Calculated properties

| Compound | Symmetry | Case | Functional | Result |
|---|---|---|---|---|
| MoReS4 | - | sheet, -0.8% biaxial strain in its plane | GGA-PBE | mean distance to the nearest neighbour 2.394 Å; height between the outermost atoms 3.300 Å; shortest distance from Mo to its first shell of neighbours 2.407 Å; longest distance from Mo to its first shell of neighbours 2.461 Å |
| ReWS4 | No. 187 | same cell size and shape as TaWS4 | PBE+D3(BJ) | mean distance to the nearest neighbour 2.408 Å; mean distance from the Re site to its 6 nearest neighbours 2.392 Å |
| MgZnSe2 | P3m1 | +2.4% biaxial strain in the (0001) plane, other dimensions held | GGA-PBE | mean distance to the nearest neighbour 2.547 Å; shortest distance from Zn to its first shell of neighbours 2.509 Å; longest distance from Zn to its first shell of neighbours 2.573 Å |
| Fe2Ni5 | No. 166 | +1.5% equibiaxial strain in (11-20), other strain components zero | GGA-PBEsol | mean distance to the nearest neighbour 2.459 Å; shortest distance from Fe to its first shell of neighbours 2.459 Å; longest distance from Fe to its first shell of neighbours 2.615 Å |
| ZrMo2N3 | No. 182 | +2.4% equibiaxial strain in (11-20), other strain components zero | LDA | mean distance to the nearest neighbour 2.196 Å; shortest distance from Mo to its first shell of neighbours 2.171 Å; longest distance from Mo to its first shell of neighbours 2.284 Å |
| PbSn4Te5 | No. 139 | +3% equibiaxial strain in (100), other strain components zero | r²SCAN | mean distance to the nearest neighbour 3.220 Å; shortest distance from Te to its first shell of neighbours 3.203 Å; longest distance from Te to its first shell of neighbours 3.367 Å |
| Ta2MoReS8 | No. 8 | +2.4% equibiaxial strain in (100), other strain components zero | r²SCAN+D3(BJ) | mean distance to the nearest neighbour 2.430 Å; shortest distance from S to its first shell of neighbours 2.395 Å; longest distance from S to its first shell of neighbours 2.485 Å |
| ordered GaP0.625As0.375 | No. 6 | +1.5% equibiaxial strain in (100), other strain components zero | GGA-PBE | mean distance to the nearest neighbour 2.420 Å; shortest distance from As to its first shell of neighbours 2.472 Å; longest distance from As to its first shell of neighbours 2.509 Å |